First-principles data

the gas-phase dissociative ionization e⁻ + AuCl(CO) → Au(CO)⁺ + Cl + 2 e⁻ by B2GP-PLYP-D3(BJ)//ωB97X-D3(BJ) (remark: not checked against measurements) => 0 K thermochemical limit for the reaction 12.20 eV
reaction of adsorbed cyclo[CH(O)CH2CHCHCHCH] with adsorbed O to adsorbed cyclo[CH(O)CHCHCHCHCH] and OH on Rh(111) by r²SCAN+rVV10//rev-vdW-DF2 (remark: not checked against measurements; the slab's lower magnetic state isn't used) => reaction energy with each species adsorbed separately -0.29 eV
bare NiSi(010), in the setting Pnma, whose b is the shortest axis, surface Si atom (bonded to 4 Ni and Si, and to Cl and Mo of the adsorbate; 0.1 Å above the adsorbate-free surface's top heavy atom) beside intact adsorbed MoO2Cl2, coverage 0.89 per nm² by PBEsol ΔSCF on r²SCAN+rVV10 geometries (remark: its lab check passed, but had no case like this; the thin slab distorts; the surface is metastable, as it has a lower form) => BE(Si 2p3/2) relative to the Fermi edge with single-line experimental calibration 100.16 eV, ΔBE(Si 2p3/2) vs. the substrate peak 0.39 eV
a-InGaZnO (In:Ga:Zn = 5:1:6), O atom (neighbours Zn at 1.97 Å (which has 5 O), In at 2.04 Å (6 O), In at 2.15 Å (5 O), Zn at 2.41 Å (5 O)), defect-free, melt-quenched sample 4, broadened by 1 eV, energy scale aligned to the experimental peak of ZnO by LAK with a full core hole on r²SCAN geometries (remark: not checked against measurements; a learned potential made the glass) => O K-edge absorption cross section at the 1st of 4 peaks 0.81 Mb, O K-edge absorption cross section at the 2nd of 4 peaks 0.74 Mb, absolute height of the 3rd of 4 oxygen K-edge absorption peaks 0.67 Mb, oxygen K-edge X-ray absorption cross section at peak 4 of 4 0.41 Mb
an isolated pair of neutral Zn and Sr atoms, lowest electronic state found, relative to the separate atoms by scalar-relativistic Hartree-Fock (remark: not checked against measurements) => pair potential V(r) at r = 0.25 Å 11535.2 eV, pair potential V(r) at r = 0.3 Å 7448.7 eV, pair potential V(r) at r = 0.35 Å 4975.4 eV, pair potential V(r) at r = 0.4 Å 3483.5 eV, pair potential V(r) at r = 0.45 Å 2487.3 eV, pair potential V(r) at r = 0.5 Å 1816.1 eV
reaction Ru(C6H6)(chd)* → Ru(cyclo[CH2CHCHCHCHCH])(C6H6)* + H* on Ru/Si-terminated CsCl-type RuSi(110), chd: 1,3-cyclohexadiene by RPBE//rev-vdW-DF2 (remark: the top lies below the separated reactants or products) => transition-state energy relative to the gas-phase reactant 0.90 eV
fluorinated monoclinic ZrO2(-111), with 18.0 F per nm², reaction ZrH* + F* + H2(g) → ZrH2* + HF(g) at a top Zr atom (originally bonded to already come out onto the surface, 6.4 Å from its site, and has 6 F), in a rebuilt form of the surface, 1.33 nm² cell by HSE06-D3(BJ)//r²SCAN+rVV10 (remark: not checked against measurements; includes a rearrangement of the surface; the surface has many rebuilt forms, and lower ones may exist; the surface is metastable, as it has a lower form) => ligand uptake energy (negative = exothermic) 1.60 eV
Ru(CO)⁺ + C2H4 + 2e⁻ channel in electron ionization of gas-phase Ru(C2H4)(CO) by PBE0-D3(BJ)//ωB97X-D3(BJ) (remark: not checked against measurements; a ground state's spin is unsure) => 0 K thermochemical limit for the reaction 9.07 eV
maslovite (BiPtTe), r2SCAN-optimized geometry by r²SCAN + SOC (remark: without dispersion, so weakly bound layers or chains may lie too far apart) => ballistic conductance per unit area across the (001) plane 0.388 ×10¹⁵ S/m², ballistic conductance per unit area across the (110) plane 0.362 ×10¹⁵ S/m², ballistic conductance per unit area across the (111) plane 0.366 ×10¹⁵ S/m²
Al3Zr (I4/mmm), Al on Zr's site paired with one Zr vacancy, D023 structure by PBEsol + transition-state theory with r²SCAN vibrations (remark: the same calculation in r2SCAN missed its lab check on diffusion in compounds; a lower path may exist) => base-10 logarithm of the point-defect diffusivity (cm²/s) at 300 °C for migration within the basal plane -30.0
amorphous Al2O3 surface with an OH density of 7.2 nm⁻², reaction MoCl5 → MoCl4* + Cl* at a full inhibitor layer of butylphosphonic acid (bound by BuPO3H2 + OH* → PC4H10O3* + H2O; 5.4 per nm²), less one molecule per cell,, 1.11 nm² slab cell, gas phase at 10 Pa by transition-state theory on optB88-vdW//r²SCAN+rVV10 (remark: not checked against measurements; a surface atom is drawn up, over an unknown barrier; an unconfirmed saddle; one patch of a glass that a learned potential made; the product can fall back, so it assumes a further step that takes 1 s; the reference layer relaxed to a lower form; the slab has a lower form; with estimated vibrations) => base-10 logarithm of the per-site net rate in s⁻¹ at 250 °C, assuming no competing reactions -8.9, base-10 logarithm of the per-site net rate in s⁻¹ at 400 °C, assuming no competing reactions -7.5, base-10 logarithm of the per-site net rate in s⁻¹ at 550 °C, assuming no competing reactions -7.9
dissociative ionization of gas-phase GeBrI3 by electron impact to give GeBrI2⁺ + I + 2e⁻ by ωB97M-V//ωB97X-D3(BJ) (remark: not checked against measurements) => 0 K thermochemical limit for the reaction 10.02 eV
gaseous Se(NHMe)2, name: bis(methylamido)selenium by ωB97M-V without VV10//ωB97X-D3(BJ) (remark: not checked against measurements) => average static electronic dipole polarizability 10.9 Å^3
reaction of the OH⁻ ion with Si(GeH3)F2-H (a cluster model of SiGe) in water that breaks the Si-H bond, 3 added explicit waters, c(etchant) = 1 mol/L, associative path instead of the lowest path located by r²SCAN-D4/SMD//B3LYP-D4 (remark: this method missed its lab check; rough, as a constrained structure stands in for a saddle) => activation free energy at 25 °C (largest rise from the reactants or any earlier minimum) 60.4 kJ/mol
gas-phase dissociative ionization e⁻ + Co(C2Me2)(CO)(NO) → Co(C2Me2)(CO) + NO⁺ + 2 e⁻, C2Me2: 2-butyne by r²SCAN-D4//ωB97X-D3(BJ) (remark: not checked against measurements) => 0 K thermochemical limit for the reaction 12.29 eV
amorphous Si3N4, surface groups: 4.3 NH2/nm² + 4.3 NH/nm², reaction [C2H3O2]* + Mo(C6H6)2 → [C2H3O2]Mo(C6H6)* + C6H6 at a full inhibitor layer of acetic acid (bound by AcOH + NH2* → C2H3O2* + NH3; 4.3 per nm²), 1.16 nm² slab cell, gas phase at 10 Pa by transition-state theory on optB88-vdW//r²SCAN+rVV10 (remark: not checked against measurements; a structure isn't fully relaxed; from a constrained structure, not a true saddle; its edge-sharing tetrahedra may be unusually reactive; one patch of a glass that a learned potential made; the product can fall back, so it assumes a further step that takes 1 s; the slab has a lower form; the true top may be higher; with estimated vibrations) => base-10 logarithm of the per-site net rate in s⁻¹ at 150 °C, assuming no competing reactions -9.9, base-10 logarithm of the per-site net rate in s⁻¹ at 250 °C, assuming no competing reactions -7.8, base-10 logarithm of the per-site net rate in s⁻¹ at 350 °C, assuming no competing reactions -6.1
reaction cyclo[CH2CH2CH2CH2CH2CH]* → cyclo[CH2CH2CH2CH2CHCH]* + H* on Si-terminated C49-TiSi2(021) (axes a < c < b) by harmonic transition-state theory on r²SCAN+rVV10//rev-vdW-DF2 (remark: the same calculation in rev-vdW-DF2 missed its lab check on barriers) => log₁₀ of the forward rate constant kf (s⁻¹) at 200 °C -0.7, log₁₀ of the forward rate constant kf (s⁻¹) at 300 °C 1.7, log₁₀ of the forward rate constant kf (s⁻¹) at 400 °C 3.5, log10(k_rev/s⁻¹) at 300 °C, per site at unit coverages 2.3
single Ta atom adsorbed at the B step edge (triangular microfacet) of Cu(111) by DFT (PBEsol) (remark: the same calculation in r2SCAN+rVV10 missed its lab check on metal adatoms; the adatom is metastable, as it's lower once it enters or rearranges the surface; functionals disagree on its spin) => adatom binding energy at the foot of the step, relative to the free atom (negative if bound) -6.161 eV
aqueous-phase reaction of F⁻ with Ge(SiH3)(OH)2-H (SiGe cluster model) that breaks the Ge-H bond, extra explicit waters: 3, etchant: 1 M, mechanism: associative by ωB97M-V/SMD//B3LYP-D4 (remark: this method missed its lab check; ωB97M-V's barriers for Ge and SiGe are far above those from measured etch rates) => activation free energy at 25 °C (largest rise from the reactants or any earlier minimum) 132.9 kJ/mol, log10 of the per-bond transition state theory rate in s⁻¹ at 25 °C in 1 M etchant -10.5, log10 of the dilute-limit bimolecular TST rate constant per bond in M⁻¹ s⁻¹ at 25 °C -10.5
Th impurity at the Σ9 (114)[1-10] symmetric tilt grain boundary in face-centered cubic Ir, one solute per 1.25 nm² of GB, occupying the Ir site that is most compressed by r2SCAN meta-GGA (remark: this method missed its lab check) => E_seg vs. substitutional solute in bulk Ir (E_seg < 0: segregation favored) -0.48 eV
amorphous AlN, one He atom, at one cell's bottleneck, in a ring of 4 Al and 4 N atoms, centred 1.82 Å from the nearest atom of the undisturbed glass, closest contact He to Al 1.96 Å by transition-state theory on r²SCAN+rVV10 (remark: not checked against measurements; a learned potential made the glass; uncertain by an order of magnitude or more; a real film may be far more permeable) => log10 P at 25 °C for that cell (dilute-gas permeability P in mol/(m·s·Pa)) -55.7, log10 P at 200 °C for that cell (dilute-gas permeability P in mol/(m·s·Pa)) -40.1, log10 P at 400 °C for that cell (dilute-gas permeability P in mol/(m·s·Pa)) -32.2
bare amorphous HfO2, reaction Hf(acac)2* + Hacac(g) → Hf(acac)3* + H* (on O) at a top Hf atom (originally bonded to 5 O), 1.19 nm² cell by rev-vdW-DF2//r²SCAN+rVV10 (remark: not checked against measurements; a state may be metastable; crowded by its periodic images; one patch of a glass that a learned potential made) => ligand uptake energy (negative = exothermic) -1.15 eV
an adlayer of NiCp on Ni-terminated δ-Ni2Si(100) (axes b < a < c), 1.57 nm² cell by rev-vdW-DF2 => φ (coverage 3.2 nm⁻²) 3.88 eV, mean atoms-in-molecules (Bader) net charge per adsorbate at 3.2 per square nanometre -0.27 e, φ (coverage 3.8 nm⁻²) 4.32 eV, mean atoms-in-molecules (Bader) net charge per adsorbate at 3.8 per square nanometre -0.28 e, φ (coverage 4.5 nm⁻²) 4.33 eV, mean atoms-in-molecules (Bader) net charge per adsorbate at 4.5 per square nanometre -0.23 e
interstitial B at the coincidence interface of Al-terminated θ-CuAl2(001) with O-terminated α-quartz SiO2(0001), area per solute 1.08 nm², supercell with 3:5 surface cells, rotation angle 15°, in-plane strains in SiO2 of 3.5% and -0.4% by r2SCAN meta-GGA (remark: this method missed its lab check; an idealized interface, with no sites tried inside the SiO2; the partner has distorted; the conductor would break within itself first; the fracture surfaces are metastable; the bare oxygen-rich face may have a lower form) => solute-induced change in the work of separation per solute atom in the Rice-Wang model, solute on the CuAl2 side after fracture (negative = embrittling) 0.72 eV, areal change in work of separation caused by the solute (negative if embrittling), solute on the CuAl2 fracture surface 0.11 J/m^2
SiO2/Si(001), added B atom (bonded to 3 O at 1.36 to 1.37 Å; 3.3 Å into the amorphous SiO2 from the interface) at a Si dangling bond (backed by three O) with B in place of the Si (charge 0; 3.3 Å into the amorphous SiO2 from the interface) in a stack by HSE06 hybrid DFT (remark: one small model of the interface) => ground-state B partial charge from intrinsic atomic orbitals 0.73 e
GaAl7N8 (Cm, no. 8), Zn_i, chemically ordered alloy by G0W0 from r²SCAN + r²SCAN relaxation energies (remark: a charge may not be stable; a lower state may be missing; the host's gap may be too narrow; not converged with the cell's size; not checked against measurements) => transition level (0/−2) above Ev 5.48 eV
layered hexagonal phase of AlN with a neodymium cation fraction of 16.7%, constrained to stay flat, zero stress, one Al40Nd8N48 special quasirandom structure (SQS) by r²SCAN+rVV10 (remark: not checked against measurements) => a-axis lattice constant 3.424 Å, lattice constant c 4.480 Å
Ta(ads) as an atomic adsorbate on Si-terminated TaSi2(10-12) by RPBE//rev-vdW-DF2 (remark: the same calculation in rev-vdW-DF2 missed its lab check) => E_f vs. bulk Ta 0.74 eV
Sc-substituted wurtzite GaN (8.33% cation-site substitution), (0001) growth plane, +1% biaxial strain, disorder represented by a single quasi-random Ga44Sc4N48 supercell by DFT (PBEsol) (remark: not checked against measurements) => ε⊥^S (static, E ⊥ c) 10.71, clamped static relative permittivity along the c axis 12.01
bilayer α-In2Se3 (tetrahedral sides facing away from each other) sliding from AbBcA BaCcB to AbBcA CbAaC stacking, under +4% biaxial strain, stacking listed bottom to top, anions in uppercase by rev-vdW-DF2 (remark: not checked against measurements; rough, as the gap is nearly or fully closed; sensitive to the choice of valence shells) => interlayer BE 17.88 meV/Å^2, τ_max for interlayer sliding 423 MPa
InP (110) surface, bare before adsorption, with 16.3 × 10¹⁴ Cl atoms/cm² adsorbed, lateral cell area of 1.47 nm² by r²SCAN+rVV10 (remark: a rebuilt layer, which a real surface needn't reach) => number of back bonds broken in the simulation cell 16
single gas-phase pair of neutral Tc and Te atoms, lowest state identified, spin-unrestricted SCF by scalar-relativistic MP2 (remark: unlike r2SCAN's) => net number of unpaired spins at a separation of 1.2 Å 1, net number of unpaired spins at a separation of 1.8 Å 1